Simulation summary

compound; symmetry; system; method; formation enthalpy [eV atom⁻¹]; experimental value
Ca3Fe2O4Br2; I4/mmm; -; r2SCAN+rVV10; -2.32; -
Rb3GdF6; I4/m; -; DFT-r2SCAN; -3.49; -
Sr2Sb2C6Se5; R-3m; -; r2SCAN+rVV10; -0.68; -
ErMo2Al3Si; Fmm2; -; DFT-r2SCAN; -0.44; -
WMo2S4; C2/m; -; r2SCAN+rVV10; -0.66; -
PbCO3; Cc; -; DFT-r2SCAN; -1.47; PbCO3 (orthorhombic, Pnma): formation enthalpy -699.1 kJ/mol (298 K)
Sc2Bi; P4/nmm; -; DFT-r2SCAN; -0.66; -
CaGa2O4; Fd-3m; -; r2SCAN+U; -2.45; -
beta-Ge3N4; P63/m; -; DFT-r2SCAN; -0.16; Ge3N4 (phase not stated): formation enthalpy -61.9 kJ/mol (298 K)
InHf2NbO8; P1; -; r2SCANh; -3.13; -
Mn2CrSi; Fm-3m; -; DFT-PBE; -0.30; -
Sr2ThAs2Te; P-3m1; -; r2SCAN+rVV10; -1.73; -
Cr2Nb2Si2N7; P-3m1; -; DFT-r2SCAN; -1.09; -
ThUCl8; I-4; -; r2SCAN+U; -2.29; -
Sr2CoRuO6; C2/m; -; r2SCAN+U; -2.13; -
GdCo2Si2; I4/mmm; -; DFT-PBE; -0.81; -
CaO; P42/mnm; -; DFT-r2SCAN; -3.00; CaO (cubic, Fm-3m): formation enthalpy -635.1 kJ/mol (298 K)
PrAs; Fm-3m; -; DFT-PBE; -1.50; formation enthalpy -73.4 kcal/mol (NaCl structure)
(AsBr3)2(As4O4S2); C2; -; r2SCAN+D4; -0.66; -
ScNbS2; P63/mmc; -; DFT-r2SCAN; -1.51; -
Ni3Bi2S2; R-3m; -; r2SCAN+rVV10; -0.28; -
Fe3Ir3Ga2; P4/mmm; -; DFT-r2SCAN; -0.31; -
Gd3Ag2AuAl3; P-62m; -; DFT-r2SCAN; -0.53; -
Li2Si; R-3m; -; DFT-PBE; -0.22; -
La2LuTiO6; P21/c; -; DFT-r2SCAN; -3.62; -
ScMgAg; P4/nmm; no spin; DFT-r2SCAN; -0.15; -
Ba2Pd3O4Cl2; I4/mmm; -; DFT-r2SCAN; -1.54; -
Er2CuSi3; Fmmm; -; DFT-PBE; -0.71; -
Ba3Sr15Ni2; R3m; -; DFT-r2SCAN; 0.01; -
TiFe4P12; Im-3; -; DFT-r2SCAN; -0.36; -
KTcCl6; I-4; -; r2SCAN+rVV10; -1.26; -
VW3S6Cl2; P3m1; -; r2SCAN+rVV10; -1.09; -